Computed values

According to HSE06 on r2SCAN geometries, an O atom (bonded to 4 Zn; 3.93 Å from the defect) at an O vacancy holding two H (charge +2; as one H on metal and a hydroxyl; the missing O was bonded to 1 In and 3 Zn; nearest metals Zn at 1.9 Å, Zn at 2.0 Å, Zn at 2.4 Å, In at 2.6 Å and Ga at 3.1 Å) in amorphous phase of In-Ga-Zn-O with 1:1:4 cation stoichiometry (remark: such values missed their lab check; a learned potential made the glass) has a quadrupole coupling C_Q of ¹⁷O of 2.86 MHz. According to LC-ωPBE, a Si DB backed by three O atoms near the Si0.75Ge0.25(001)/SiO2 interface, Si0.75Ge0.25 strained to Si (3.6 Å into the amorphous SiO2 from interface 2, total charge 0, reaction: Si• + HCl → Si-Cl + H) (remark: one path at one site in one model; the released atom ends up bonded, not free; an end point may not be fully relaxed; not checked against measurements) has an energy of the initial state relative to the neutral dangling bond alone and HCl in the gas of 0.09 eV, an energy of the transition state relative to the neutral dangling bond alone and HCl in the gas of 0.50 eV, an energy of the final state relative to the neutral dangling bond alone and HCl in the gas of -1.30 eV and a reaction energy from separated reactants to separated products of -0.38 eV. At the ωB97M-V//ωB97X-D3(BJ) level, gaseous RhBr3 (name: rhodium tribromide) (remark: a ground state's spin is unsure; the ion may have a lower form) shows a change in the cation's energy on relaxing from the neutral's geometry of 0.01 eV. According to ωB97M-V/SMD//B3LYP-D4, the aqueous cleavage of the Zn-O bond of Zn(OH)(H2O)2-OZn(OH)(H2O)2 (a cluster model of an oxide of In, Ga, Zn or Sn, such as IGZO or ITO) by acid hydrolysis with H3O⁺ (3 extra explicit H2O, [etchant] = 1 M, hydrolysis pathway) (remark: this method missed its lab check; a structure keeps a stray imaginary mode; the metal has fewer neighbors than in many solids, so may react far more easily than its film; the metal may hold too few waters; ωB97M-V's barriers on metals are below measured ones; forms with a further bridge, which can be much lower, were left out) has a gas-phase electronic part of the Gibbs energy barrier at 25 °C of 28.0 kJ/mol, a continuum solvation part of the Gibbs energy barrier at 25 °C of 3.8 kJ/mol, a zero-point part of the Gibbs energy barrier at 25 °C of -4.4 kJ/mol, a thermal enthalpy part of the Gibbs energy barrier at 25 °C of -1.7 kJ/mol and an entropic (-TΔS) part of the Gibbs energy barrier at 25 °C of 3.0 kJ/mol. According to DFT-HSE06, wurtzite-type AlN with lithium substituted on 8.33% and vanadium on 8.33% of the cation sites (relaxed lattice parameters and positions (zero stress), one Al40Li4V4N48 SQS, no configurational averaging) (remark: only r2SCAN+rVV10 found the lowest electronic state) has a longitudinal sound speed along c at open circuit of 9.09 km/s. According to transition-state theory on HSE06-D3(BJ)//r2SCAN+rVV10, the reaction [C4H9S]* + MoCl5 → Cl* + [C4H9S]MoCl4 at a full inhibitor layer of butanethiol (bound by BuSH + OH* → C4H9S* + H2O; 5.7 per nm²), less one molecule per cell, on wurtzite CoO(0001) with 5.7 bridging OH per nm² (a model of cobalt's native oxide) (1.40 nm² cell, gas at 10 Pa) (remark: not checked against measurements; from a constrained structure, not a true saddle; its electronic state is in doubt; the top may be a constrained point on the way into the layer; with estimated vibrations) has a log10 of the reaction probability per collision (400 °C) of -9.0. According to LAK on r2SCAN geometries, an In atom (bonded to 6 O; 3.75 Å from the defect) at interstitial H (charge -1; as H on metal; nearest metals Zn at 1.6 Å, In at 2.0 Å, Zn at 2.8 Å, Zn at 3.5 Å and Zn at 3.6 Å) in amorphous phase of In-Ga-Zn-O with 2:1:2 cation stoichiometry (remark: such values missed their lab check, which had only other elements; a learned potential made the glass; usually not the lowest form at this charge) has a quadrupole coupling C_Q of ¹¹⁵In of 298 MHz. According to DD-PBE0 on HSE06 geometries, a vacancy of Al in wurtzite AlN (space group P63mc) (charge -2, spin 1/2, about Cs symmetry, nucleus: Al with 4 N at 1.80 to 1.93 Å, 3.76 Å from the atom with the most spin, mean of 4 alike) (remark: the isotropic part lacks core polarization) has an isotropic ²⁷Al hyperfine coupling a of -1.29 MHz and an axial ²⁷Al hyperfine coupling b (A∥ = a + 2b) of 0.33 MHz.